Simulation summary

- gas-phase dissociation AuMe(N2) → Au(N2) + CH3: B2GP-PLYP-D3(BJ)//ωB97X-D3(BJ) (remark: not checked against measurements; a ligand is only loosely held, with no true bond) dissociation energy at 0 K 3.22 eV
- aqueous hydrolysis of the Si–O bond in the Al silicate model cluster Si(OH)3-OAl(OH)2(H2O) with the assistance of H3PO4, 3 further explicit waters, etchant at 1 mol/L, associative path: ωB97M-V/SMD//B3LYP-D4 (remark: this method missed its lab check; the metal has fewer neighbors than in many solids, so may react far more easily than its film; the metal may hold too few waters; forms with a further bridge, which can be much lower, were left out) Gibbs free energy of activation ΔG‡ at 25 °C for the greatest climb from the reactants or any previously reached minimum 74.1 kJ/mol, log10 of the Eyring rate constant per bond (s⁻¹) at 25 °C and 1 M etchant -0.2